Simulation summary

* K<sub>2</sub>WCl<sub>6</sub> (potassium tungsten chloride) in Fm-3m, -0.5% biaxial strain in the (001) plane: GGA-PBE density of states within about 0.2 eV of the Fermi energy 1.233 states/eV per atom, E<sub>strain</sub> 0.129 meV per atom, mean biaxial stress (tension positive) -0.094 GPa
* cubic SrVO<sub>3</sub> in Pm-3m, +1% biaxial strain in the (111) plane, other dimensions held: GGA-PBE calculated E<sub>g</sub> 0.00 eV
* SbAsV2O8 in P1: PET-OMat-S (machine-learned potential) lowest zone-centre optic mode frequency (negative when imaginary) 69.76 cm⁻¹
* SrRuO<sub>3</sub> (strontium ruthenium oxide) in I4/mcm: GGA-PBE net magnetization 0.35 μB/atom [experiment: SrRuO3 (orthorhombic perovskite, Pnma): saturation moment per atom = 0.28 μB]
* ordered Ge<sub>0.375</sub>Si<sub>0.625</sub> in Cmm2, +0.8% uniaxial strain along [010]: r2SCAN meta-GGA cell volume per atom 21.1 Å³/atom
* ordered Mg<sub>0.5</sub>Zn<sub>0.5</sub>O in Pmn2<sub>1</sub>, +1% biaxial strain in the (001) plane: SevenNet-l3i5 (machine-learned potential) E<sub>strain</sub> 1.067 meV per atom, mean biaxial stress (tension positive) 1.326 GPa
* Ga<sub>5</sub>AlN<sub>6</sub> (gallium aluminum nitride) in P3m1: GGA-PBE cell volume per atom 11.6 Å³/atom
* ordered Cd<sub>0.875</sub>Hg<sub>0.125</sub>Te in Cm: DFT-LDA (remark: doubtful: it includes the strain energy of another functional's geometry) enthalpy of formation -0.32 eV/atom